First-principles data

crystal & case & method & result \\
\hline
gaseous Ge2 & name: digermanium & ωB97M-V//ωB97X-D3(BJ) & Ge 4p share of the orbital emptied by vertical ionization 81 %; Ge 4s share of the orbital emptied by vertical ionization 12 %; share of the orbital emptied by vertical ionization that lies outside the free atoms' occupied shells 7 %; root-mean-square radius of the orbital emptied by vertical ionization 2.1 Å \\
gaseous Ge(SiH3)3 & name: tris(silyl)germanium & ωB97M-V//ωB97X-D3(BJ) & Ge 4p share of the orbital emptied by vertical ionization 78 %; H 1s share of the orbital emptied by vertical ionization 12 %; root-mean-square radius of the orbital emptied by vertical ionization 1.9 Å \\
gaseous GeH2(C2H4) & name: (ethylene)dihydridogermanium & ωB97M-V//ωB97X-D3(BJ) & Ge 4p share of the orbital emptied by vertical ionization 52 %; Ge 4s share of the orbital emptied by vertical ionization 20 %; C 2p share of the orbital emptied by vertical ionization 16 %; H 1s share of the orbital emptied by vertical ionization 10 %; root-mean-square radius of the orbital emptied by vertical ionization 1.8 Å \\
gaseous GeH(NH2) & name: amidohydridogermanium & ωB97M-V//ωB97X-D3(BJ) & Ge 4p share of the orbital emptied by vertical ionization 50 %; Ge 4s share of the orbital emptied by vertical ionization 24 %; H 1s share of the orbital emptied by vertical ionization 21 %; root-mean-square radius of the orbital emptied by vertical ionization 1.6 Å \\